Simulation summary

| crystal | symmetry | system | functional | result |
|---|---|---|---|---|
| BaMg2AuSi | I4mm | (100) surface plane, 4.5 Å film | r2SCAN meta-GGA | mean distance to the closest neighbouring atom 2.688 Å; film thickness measured between the outermost atomic centers 2.876 Å; minimum distance between any two atoms 2.423 Å |
| AgBi2S3F | P21/m | (010) surface plane, 7.9 Å film | r2SCAN meta-GGA | mean distance to the closest neighbouring atom 2.437 Å; film thickness measured between the outermost atomic centers 7.098 Å; minimum distance between any two atoms 2.200 Å |
| Pd3Se4 | C2/m | (110) surface plane, 10.9 Å film | r2SCAN meta-GGA | mean distance to the closest neighbouring atom 2.491 Å; film thickness measured between the outermost atomic centers 9.497 Å; minimum distance between any two atoms 2.436 Å |
| CuO2 | R-3m | sheet, 2 layers | r2SCAN+D3(BJ) | mean distance to the closest neighbouring atom 1.915 Å; thickness t measured between outermost atomic centres 5.830 Å; average interlayer spacing 3.961 Å |
| ordered Ge2.5Si1.5C | Imm2 | (100) surface plane, 7.2 Å film | r2SCAN meta-GGA | mean distance to the closest neighbouring atom 2.143 Å; film thickness measured between the outermost atomic centers 6.762 Å; minimum distance between any two atoms 1.859 Å |
| Ca2Ir2InSn3 | Cm | (010) surface plane, 6.5 Å film | r2SCAN meta-GGA | mean distance to the closest neighbouring atom 2.745 Å; film thickness measured between the outermost atomic centers 4.801 Å; minimum distance between any two atoms 2.636 Å |
| Sn5Se5S | C2/m | (100) surface plane, 12.2 Å film | r2SCAN meta-GGA | mean distance to the closest neighbouring atom 2.694 Å; film thickness measured between the outermost atomic centers 10.90 Å; minimum distance between any two atoms 2.593 Å |
| barite-type BaCrO4 | - | (100) surface plane, 4.5 Å film | HSE06 hybrid DFT | mean distance to the closest neighbouring atom 1.798 Å; film thickness measured between the outermost atomic centers 3.829 Å; minimum distance between any two atoms 1.613 Å |